DFT results

According to HSE06, NaSr4B3N6 (space group Im-3m) has a calculated energy band gap of 3.14 eV.

At the HSE06 level, SrCaSb (space group No. 139) shows a calculated minimum direct band gap of 0.74 eV and a calculated band gap including spin-orbit coupling of 0.59 eV.

At the r2SCAN+rVV10 level, NaSc18S21 (space group No. 189) shows an E_f of -2.11 eV atom⁻¹.

At the r2SCAN+rVV10 level, Cd2InAsTe2 (space group Pmn21) shows a magnetic moment per atom of 0.00 μB per atom.

According to r²SCAN, BaGdCo3B3F (space group No. 129) (remark: the magnetic order is undecided) has a highest magnetic moment on any atom of 7.05 μ_B, a μ0M of 0.68 T, an unsigned degree of spin polarisation at EF of 0.00 % and an energy change from FM to the most stable non-FM ordering of 1 meV per magnetic atom.

At the revTPSS level, Mo2GaB2 (space group No. 59) shows an atomic volume of 11.0 A^3/atom.

According to r2SCAN+U, Ba6Mn5V2O3(PO4)(P2O7)5 (space group P1) has a crystal density of 4.17 g/cm³.

According to r²SCAN, the (100) facet of Mo2C (space group No. 58) has a work function of 3.72 eV. In the lab, Mo2C (phase not stated) shows a work function of 4.74 eV.